Computed values

| compound | symmetry | experiment | method | remark | heat of formation [eV per atom] |
|---|---|---|---|---|---|
| magnesium telluride (MgTe) | Fm-3m, no. 225 | MgTe (phase not stated): formation enthalpy -50 kcal/mol (298 K) | PET-OMAD-S+D3(BJ) (machine-learned potential) | - | -0.8 |
| MgHf3C | Pm-3m | - | BLYP | doubtful: it includes the strain energy of another functional's geometry | -0.4 |
| RbK4AuSb2 | R-3m, no. 166 | - | MACE-MPA-0+D3(BJ) (machine-learned potential) | - | -0.5 |
| TiAg2 | P4/nmm | - | DFT (LDA) | - | 0.0 |
| LaCuSb | P-6m2 | - | revTPSS | doubtful: it includes the strain energy of another functional's geometry | -0.8 |
| Y3Ag2 | Cmmm, no. 65 | - | PET-OMAD-S (machine-learned potential) | - | -0.2 |
| K2PBr5 | C2 | - | MACE-MPA-0 (machine-learned potential) | - | -1.2 |
| ScTaP2 | R-3m, no. 166 | - | TM | - | -1.1 |
| Ca3SbBrCl2 | P4/mmm, no. 123 | - | DFT-PBEsol | - | -1.9 |
| Sc2AlSi2 | P4/mbm, no. 127 | - | SG4 | - | -0.8 |
| BaMgSb | I4/mmm, no. 139 | - | PET-OMat-S (machine-learned potential) | - | -0.7 |
| molybdenum diboride (MoB2) | P63/mmc, no. 194 | MoB2 (phase not stated): formation enthalpy -23 kcal/mol, or -0.332 eV/atom (298 K) | DFT (r2SCAN) | - | -0.4 |
| Ti4C | I41/amd | - | SOGGA | - | -0.3 |
| Ti3Ru2Cu | P4/mmm | - | rev-vdW-DF2 | doubtful: it includes the strain energy of another functional's geometry | -0.5 |
| Ca2Mn3AgGe4 | C222, no. 21 | - | DFT (r2SCAN) | - | -0.4 |
| ScAl4N5 | I-4m2, no. 119 | - | DFT (r2SCAN) | - | -1.6 |